Simulation summary

tetragonal Pd2CuAg (P4/mmm)
functional: r2SCAN
n(Pd 4d) per atom summed over filled states: 9.5
Pd 4d-band center vs. E_F (occupied states): -2.25 eV
n(Cu 3d) per atom summed over filled states: 9.8
Cu 3d-band center vs. E_F (occupied states): -2.11 eV
n(Ag 4d) per atom summed over filled states: 9.8
Ag 4d-band center vs. E_F (occupied states): -4.31 eV

orthorhombic SrRh2B2 (Fddd)
functional: r2SCAN
EFG V_zz (Sr): 5.43 ×10²¹ V/m²
quadrupole asymmetry parameter for strontium: 0.48
magnitude of e²qQ/h at the Sr site: 40.0 MHz
frequency of the uppermost Sr NQR line: 6.55 MHz
EFG V_zz (Rh): 9.55 ×10²¹ V/m²
quadrupole asymmetry parameter for rhodium: 0.24